monoclinic Cs2PbZn2S4 (C2/m, monoclinic), biaxial ε∥ = +1.6%, (001) plane by WC -> computed smallest direct gap 1.708 eV
tetragonal K5AgO2Po (P4/mmm, tetragonal) by HISS -> volume 30.5 Å³ per atom
orthorhombic RuIrO4 (Pmn2_1, orthorhombic), +2.4% biaxial strain in (001), no Poisson relaxation by LDA -> computed band gap 0.00 eV
hexagonal Ba3As2N (P-62m, hexagonal) by PBEsol -> lowest optical phonon at the zone centre (negative if imaginary) -39.38 cm⁻¹
hexagonal Mo4CuGeC2 (P-6m2, hexagonal) by MS-B86bl -> density of states within about 0.2 eV of the Fermi level 0.579 states/eV per atom
CaGaAlSe2TeS (P1) by evGW@r²SCAN -> computed smallest direct gap 3.857 eV
cubic HfFe4Pt (F-43m, cubic), parallel magnetic moments by HSE06 -> largest spin moment on one atom 2.770 μB
TiSnSSe3, sheet by r2SCAN -> formation energy -0.82 eV per atom
hexagonal Sc2CuGe3 (P-6m2, hexagonal) by PET-OMAD-S (machine-learned potential) -> volume 16.9 Å³ per atom
rhombohedral Mg2Zn3SSe4 (R3m, rhombohedral), biaxial ε∥ = -1.5%, (10-10) plane by PBEsol -> mean electron effective mass 0.15 electron masses
orthorhombic Sc2MnCuGa4 (Amm2, orthorhombic) by PBEsol -> lattice constant a 6.368 Å, lattice constant b 4.077 Å, lattice constant c 9.722 Å, density 6.411 g/cm³, mean distance to the nearest neighbour 2.549 Å
rhombohedral CdGaSbSe (R3m, rhombohedral) by PBEsol (remark: without LO-TO splitting) -> highest zone-center phonon frequency 222 cm⁻¹
orthorhombic Ag2GeS3 (Cmc2_1, orthorhombic) by LDA (remark: doubtful: it includes the strain energy of another functional's geometry) -> formation energy -0.26 eV per atom [experiment: formation enthalpy -198 kJ/mol, or -0.342 eV/atom (298 K, EMF)]
monoclinic C16H8Br2As2O2 (P2_1/c, monoclinic) by r²SCAN+D3(BJ) (remark: doubtful: the cells may differ in a second way, such as a distortion that only some of them made, so their differences needn't come from the stated change) -> mean electron effective mass 3.69 electron masses
hexagonal AuNi2Sn3 (P6_3/mmc, hexagonal) by r2SCAN -> computed band gap 0.00 eV
orthorhombic HgAsP (I2_12_12_1, orthorhombic) by PBEsol+D3 -> density of states within about 0.2 eV of the Fermi level 0.106 states/eV per atom